DFT-r2SCAN predicts that BaCuZn2 (space group R-3m) has a CIELAB lightness L* of 85, a redness (a*) of -6, a b* value of 24 and a C* of 25.

DFT-r2SCAN predicts that Th3Ge2 (space group P4/mbm) has a CIELAB lightness L* of 82, a redness (a*) of 0.00, a b* value of 6 and a C* of 6.

DFT-r2SCAN gives Au3GaSn (space group P21/m) a CIELAB lightness L* of 87, a redness (a*) of 1, a b* value of 3 and a C* of 3.

DFT-r2SCAN gives AuZn5 (space group Cm) a CIELAB lightness L* of 88, a redness (a*) of 0.00, a b* value of -3 and a C* of 3.

DFT-r2SCAN predicts that MgIn9Ga2 (space group P4/mmm) has a CIELAB lightness L* of 96, a redness (a*) of 0.00, a b* value of 0.00 and a C* of 0.00.

DFT-r2SCAN predicts that YMg2Pd9 (space group P4/mmm) has a CIELAB lightness L* of 78, a redness (a*) of -2, a b* value of -5 and a C* of 5.

DFT-r2SCAN gives Ca3Cu2Si3 (space group Cmcm) a CIELAB lightness L* of 76, a redness (a*) of -2, a b* value of 6 and a C* of 6.

r²SCAN+rVV10 predicts that LaSe2S (space group Cmcm) has a CIELAB lightness L* of 83, a redness (a*) of 0.00, a b* value of 15 and a C* of 15.